DFT results

Ti2VCo3 in P4/mmm
functional: DFT-r2SCAN
resistivity times mean free path along worst axis: 17.6 ×10⁻¹⁶ Ω m²
spin polarisation of current: 45 %

CrB2O4 in C2/c
functional: r2SCAN+U shifted to the HSE06 gap
refractive index at 589 nm (at 41° from c): 1.77
refractive index at 589 nm (along b): 1.79
refractive index at 589 nm (at 25° from a): 1.83

C6H15N3O7 in C2/c
functional: r2SCAN+rVV10
energy above hull: 236 meV/atom
cohesive energy: 4.27 eV/atom
density: 1.62 g/cm³

ThCr2Si2-type LaCo2P2
functional: DFT-r2SCAN
mean Bader basin volume (La): 20.9 Å³
mean Bader basin volume (Co): 11.4 Å³
mean Bader basin volume (P): 18.1 Å³

K2IrBr4Cl2 in C2/m
functional: r2SCAN+rVV10
mean Bader charge (K): 0.86 e
mean Bader charge (Ir): 0.98 e
mean Bader charge (Br): -0.43 e
mean Bader charge (Cl): -0.50 e

Na8As2Te in Immm
functional: r2SCAN+rVV10
field gradient Vzz (As): -3.71 ×10²¹ V/m²
field gradient's asymmetry (As): 0.40
quadrupole coupling size (As): 27.9 MHz
highest NQR line (As): 14.3 MHz
field gradient Vzz (Te): 5.84 ×10²¹ V/m²
field gradient's asymmetry (Te): 0.05

Cu2InF8 in I422
functional: DFT-r2SCAN
reflectance (450 nm): 8 %
reflectance (550 nm): 8 %
reflectance (633 nm): 8 %
reflectance (650 nm): 7 %

Hf4Ru3Zn in Pmmm
functional: DFT-r2SCAN
states at Fermi level with spin-orbit coupling: 0.20 per eV per atom
cohesive energy with spin-orbit coupling: 6.18 eV/atom